First-principles data

Crystal & Space group & Case & Theory & Result \\
\hline
YSc$_{4}$N$_{5}$ & Immm, No. 71 & under biaxial strain of +1.6% in the (001) plane & r2SCAN & lattice constant a 3.293 Å; lattice constant b 4.681 Å; lattice constant c 16.13 Å; density 4.524 g/cm³; mean distance to the nearest neighbour 2.274 Å; shortest distance from Sc to its first shell of neighbours 2.251 Å \\
Tm12Fe2Pb3 & I4/mmm & - & PBE & lattice constant a 9.554 Å; lattice constant c 9.970 Å \\